Calculated properties

Co₈W in I4/mmm, Ir on the Co site (next to 10 Co and 2 W), 1 out of 24
functional: SevenNet-0 (machine-learned potential)
substitution energy: 0.09 eV

La₂Ru₅Si₄ in Fmmm, neutral H interstitial, 33-atom simulation cell
functional: r²SCAN+SOC
remark: doubtful: the average over energy may be far from the value at the Fermi level itself, and can even change the other way
density of states within about 0.4 eV of the Fermi level: 0.279 states/eV per atom

BaZnCO3F2 in P63/m, B substituting for C, 25% B
functional: TASK
net spin moment of the cell: 1.004 μB
largest spin moment on one atom: 0.260 μB

CoInSc₃ in P6₃/mmc
functional: PET-OMat-S (machine-learned potential)
elastic constant C44: 41.53 GPa
Poisson's ratio (Hill average): 0.270
longitudinal speed of sound in a polycrystal: 4.877 km/s
transverse speed of sound in a polycrystal: 2.737 km/s
elastic Debye temperature: 327.2 K

Ni₇Sc in P6̄m2, neutral Ni vacancy defect (site 1 of 3), in the scandium-rich limit, using a cell of 24 atoms
functional: PET-OMat-S (machine-learned potential)
formation energy: 1.94 eV

As₂PtY₂ in P6₃mc
functional: PET-OMAD-S (machine-learned potential)
shear modulus (Hill average): 44.78 GPa
Young's modulus (Hill average): 116.0 GPa
elastic constant C11: 183.4 GPa
elastic constant C12: 101.9 GPa
elastic constant C13: 57.78 GPa
elastic constant C33: 104.2 GPa

CsO₆Te₂ in Fd3̄m, neutral Xe interstitial, 36-atom simulation cell
functional: r2SCAN meta-GGA
remark: doubtful: the cells may differ in a second way, such as a distortion that only some of them made, so their differences needn't come from the stated change
density of states within about 0.4 eV of the Fermi level: 0.011 states/eV per atom

AsHgS₃Tl in Cmce, Ga on the Hg site, 1 out of 4
functional: HSE06 hybrid DFT
remark: doubtful: it includes the strain energy of another functional's geometry
substitution energy: -0.08 eV

Hf₂Se₆Zr in C2/m, freestanding sheet, 1 monolayer
functional: r²SCAN+D3(BJ)
hole mass (harmonic mean over directions): 0.196 m_e

AsClCo₂O₄ in P2₁/m
functional: PBEsol+DMFT
largest lasting moment of a d shell in the paramagnet: 2.867 μB
largest instantaneous moment of a d shell: 2.892 μB

LiCoC4O4 in P-43m, Rh substituting for Co, 1 in 4
functional: HSE06 hybrid DFT
lattice constant a: 5.622 Å
mean distance from the doped site to its 4 nearest neighbours: 1.889 Å
change in volume per atom: 2.484 %

Co4B3 in C2/c, neutral B vacancy (10-fold site), 42-atom cell
functional: HSE06 hybrid DFT
remark: doubtful: the cells may be in different spin or electronic states, so their differences needn't come from the stated change
density of states within about 0.4 eV of the Fermi level: 0.148 states/eV per atom
spin polarisation near the Fermi level: 41.95 %
net spin moment of the cell: 33 μB
largest spin moment on one atom: 1.812 μB

Ba₂In₂O₅ in C2/m
functional: r²SCAN+D3(BJ)-ATM
electron effective mass: 0.33 m_e

Ba₄Ir₂O₉ in P3̄m1, S on the O site (5-fold site), 1 out of 18
functional: r2SCAN meta-GGA
substitution energy: 1.48 eV

STeW in Pmma, freestanding sheet, 3 monolayers
functional: TASK
ionization potential: 4.77 eV

TaTi₃W₄(100) surface in Cmm2, d_slab = 7.9 Å
functional: HISS
theoretical band gap: 0.00 eV

CuNi₄Ta in F4̄3m
functional: OFR2
density of states within about 0.4 eV of the Fermi level: 0.711 states/eV per atom

Al₃As₇In₄ in Imm2, Ge on the As site (next to 3 Al and 1 In), 1 out of 14
functional: PET-MAD-S 1.6+D3(BJ) (machine-learned potential)
substitution energy: 1.79 eV

ErLiS₂ in R3̄m
functional: PBEsol+SOC
density of states within about 0.2 eV of the Fermi level: 1.104 states/eV per atom
largest spin moment on one atom: 2.602 μB
largest orbital moment on one atom, in size: 3.212 μB

Nb4AsP3 in Pmm2, Ti substituting for Nb (site 1 of 6), 1 in 16
functional: DFT-LDA
remark: doubtful: it includes the strain energy of another functional's geometry
substitution energy: -0.12 eV

Ge5S2Se2Te in R3m, (11-20) surface, 7.8 Å film
functional: HSE12+SOC
remark: doubtful: it includes the strain energy of another functional's geometry
surface energy: 0.14 J/m2

Ge₃Ir₂Ti₃(101̄0) surface in P6̄2m, d_slab = 6.1 Å
functional: MACE-MPA-0 (machine-learned potential)
surface energy: 1.99 J/m2

ferroelectric LiNbO3 in R3c, Ni substituting for Li, 1 in 8
functional: DFT (PBEsol)
net spin moment of the cell: 1 μB
largest spin moment on one atom: 1.120 μB

Ag₄BaLa₃ in P4/mmm
functional: HSE06 hybrid DFT
density of states within about 0.4 eV of the Fermi level: 0.731 states/eV per atom